Formula	System	Method	Remark	Enthalpy change of the reaction at 298 K [eV]
the reaction MoI4(g) + 4/3 BH3(g) → Mo(s) + 4/3 BI3(g) + 2 H2(g)	-	ωB97M-V with measured sublimation enthalpies	this method missed its lab check	-2.25
reaction Ru(CH2CHCHCH2)(CO)3(g) + 11 O3(g) → Ru(s) + 4 CO2(g) + 3 CO(g) + 11 O2(g) + 3 H2O(g)	-	CCSD(T) with measured sublimation enthalpies	-	-39.69
reaction Rh(MeCp)(chd)(g) + 12 NH3(g) → Rh(s) + 12 HCN(g) + 39/2 H2(g)	chd: 1,3-cyclohexadiene	ωB97M(2) with measured sublimation enthalpies	the same calculation in ωB97M-V missed its lab check	20.87
reaction Ir(cod)Cp(g) + 5/11 (CH3)3CNH2(g) → Ir(s) + 1.795 cod(g) + 5/11 HCN(g)	cod: 1,5-cyclooctadiene	CCSD(T) with measured sublimation enthalpies	-	1.03